Calculations on the aqueous species InCl6³⁻ (oct., spin mult. 1) with B3LYP-D4/C-PCM with 12 explicit outer waters yield a mean length of the In–Cl bonds of 2.583 angstrom, a no. of H-bonds donated to outer H₂O of 0.00 and a number of solute–outer water hydrogen bonds with the solute as acceptor of 12.